Computed values

amorphous mixed oxide of indium, gallium and zinc in the atomic proportions 5:1:3, O atom (bonded to 2 In and 2 Zn; to 3 In and 2 Zn without the defect; 2.88 Å from the defect) at an O vacancy holding one H (charge -1; as H on metal; the missing O was bonded to 3 In and 1 Zn; nearest metals In at 1.9 Å, Zn at 2.3 Å, In at 2.3 Å, In at 2.5 Å and In at 3.7 Å); LAK on r2SCAN geometries (remark: such values missed their lab check; a learned potential made the glass; it may ionize in a larger cell; metals trap two of the electrons, and in HSE06 such forms are almost never as stable as charge +1); ¹⁷O quadrupole coupling constant (C_Q) 4.64 MHz